| compound | space group | case | method | calculated energy band gap [eV] |
|---|---|---|---|---|
| MgZnGeSiO$_6$ | #146 | - | PBE0@PBE | 5.98 |
| PdPt$_3$Ge$_4$ | #6 | biaxial ε$_∥$ = +2.25%, (010) plane | DFT-PBE | 0.00 |
| Ag$_3$In$_4$Bi | #6 | - | DFT-PBE | 0.00 |
| Zn2HfSiO6 | R3 | - | TASK | 5.29 |